{"formula": "gaseous Hf(NCO)⁻", "case": "triplet, anion of: (isocyanato)hafnium", "xc": "r2SCAN-D4//ωB97X-D3(BJ)", "remark": "the singlet is spin-contaminated, so the true gap is probably about twice this", "electronic energy of the singlet relative to the triplet [eV]": 0.13}
{"formula": "the gas-phase reaction GaMe2(CH2SiMe3) → GaMe2 + CH2SiMe3", "xc": "PBE0-D3(BJ)", "Ga-C distance to the leaving ligand in the reactant [Å]": 1.959, "total Wiberg-Mayer bond order to the leaving ligand": 0.87, "relaxed force constant of the bond that breaks [N/m]": 221, "Bader charge on the leaving ligand in the reactant [e]": -0.44, "electronic dissociation energy to unrelaxed fragments [kJ/mol]": 364}
{"formula": "LaSi₂", "sg": "I4₁/amd", "case": "Si excess of 0.2 at.%", "xc": "PBEsol + transition-state theory with r2SCAN vibrations", "remark": "the same calculation in r2SCAN missed its lab check on diffusion in compounds; leaves out a mechanism that could be faster; a lower path may exist", "Arrhenius activation energy at 300 °C of the net-transport (not tracer) diffusivity of whole formula units (in the basal plane) [eV]": 3.50, "log10 of the net-transport (not tracer) diffusivity of whole formula units in cm²/s at 100 °C (in the basal plane)": -49.3, "log10 of the net-transport (not tracer) diffusivity of whole formula units in cm²/s at 300 °C (in the basal plane)": -32.8, "log10 of the net-transport (not tracer) diffusivity of whole formula units in cm²/s at 400 °C (in the basal plane)": -28.2}
{"formula": "clean NiSi(010) surface (indexed in Pnma with b as the shortest axis)", "case": "surface Si atom (bonded to 4 Ni and Si, and to Si of the adsorbate; 0.2 Å above the adsorbate-free surface's top heavy atom; one of 2 alike) beside reacted SiCl2 (split into ClSi (on Ni and Si) and Cl (on Si)), adsorbate coverage of 0.89 per nm²", "xc": "RPBE ΔSCF on r2SCAN+rVV10 geometries", "remark": "its lab check passed, but had no case like this; the thin slab distorts; the surface is metastable, as it has a lower form; other products may be lower", "core-level Si 2p3/2 binding energy (from the Fermi level, calibrated to one measured line) [eV]": 99.09, "core-level Si 2p3/2 binding-energy shift (relative to the substrate's own line) [eV]": -0.59}
{"formula": "a free-standing (001) film of 8 cation layers cut from polar orthorhombic (Pca21) ZrO2", "case": "polar axis c, 1×2 cell, with 1 × (O²⁻ added on the positive face and O²⁻ taken off on the negative face) per 53 Å² cell", "xc": "r2SCAN+rVV10", "remark": "not checked against measurements", "spacing between cation layers 7 and 8 (counted from the polarization's positive face) [Å]": 2.569}
{"formula": "amorphous InGaZnO4 with 6.9 OH per nm²", "case": "reaction [C4H9S]* + HfCl4 → Cl* + [C4H9S]HfCl3 at a full inhibitor layer of butanethiol (bound by BuSH + OH* → C4H9S* + H2O; 5.2 per nm²), less one molecule per cell,, 1.16 nm² cell", "xc": "r2SCAN+rVV10", "remark": "not checked against measurements; in the adsorbed product the ligand only bridges to the surface; one patch of a glass that a learned potential made; the slab has a lower form", "reaction energy (from the separated reactants to the adsorbed products) [eV]": -0.72}
{"formula": "the first transition state in the aqueous cleavage of the In-P bond of In(OH)2(H2O)-PH2 (a cluster model of InP) by HBr", "case": "3 further explicit waters, etchant at 1 mol/L, its parts already together, a path on which the metal first binds the new group; at this point: In-Br forms", "xc": "B3LYP-D4/C-PCM", "In-P distance (bond to the leaving group) [Å]": 2.494, "magnitude of the imaginary frequency [cm-1]": 52, "In-Br distance (forming bond) [Å]": 3.279, "angle between the forming bond and the bond to the leaving group [degrees]": 82}
{"formula": "amorphous In-Ga-Zn oxide (In:Ga:Zn = 1:2:1)", "case": "Ga atom (bonded to 4 O; 3.25 Å from the defect) at an O vacancy (charge +2; the missing O was bonded to 2 Ga and 1 Zn; nearest metals Zn at 2.1 Å, Ga at 2.7 Å, Ga at 2.9 Å, Ga at 3.3 Å and Ga at 3.3 Å)", "xc": "LAK on r2SCAN geometries", "remark": "such values missed their lab check; a learned potential made the glass; includes a lasting rearrangement of the glass", "quadrupole coupling C_Q of ⁷¹Ga [MHz]": 10.7}
{"formula": "dissociation of adsorbed Hf(NH₂)Cl₂ into adsorbed Hf(NH₂)Cl and Cl on the Hf/N-terminated HfN(100) surface", "xc": "r2SCAN+rVV10//rev-vdW-DF2", "remark": "this method puts whole depositions too far uphill; the program warned about an electronic state", "reaction energy (each species adsorbed separately) [eV]": -0.05}
{"formula": "ε-TiH₂", "xc": "DFT (r2SCAN)", "lattice constant a [Å]": 3.191, "lattice constant c [Å]": 4.185, "measured": "a = 4.44 Å (ε, face-centred tetragonal, face-centred tetragonal cell, cathodically formed hydride layer)"}
{"formula": "Mo(NMe2)4 adsorbed on amorphous SiO2 with 4.1 Si-CH3 per nm²", "case": "molecularly adsorbed at 0.69 per nm²", "xc": "HSE06-D3//r2SCAN+rVV10", "remark": "not checked against measurements; one small patch, and a learned potential made the glass", "adsorption energy (negative if bound) [eV]": -0.81}
{"formula": "Si", "case": "Ga–Ga defect pair (Ga_Si–Ga_Si), lowest-energy configuration for each charge state", "xc": "hybrid DFT (HSE06)", "lowest principal value of the elastic dipole (positive if it expands the crystal) (charge 0) [eV]": -0.9, "middle principal value of the elastic dipole (positive if it expands the crystal) (charge 0) [eV]": 9.6, "highest principal value of the elastic dipole (positive if it expands the crystal) (charge 0) [eV]": 9.6}